First-principles data

* dissociation of adsorbed AlCl into adsorbed Al and Cl on W(110): RPBE//rev-vdW-DF2 (remark: DFT didn't follow the whole path) activation energy (Ea) relative to the adsorbed reactant state 0.83 eV, Ea,app (from the gas-phase reactant) -1.69 eV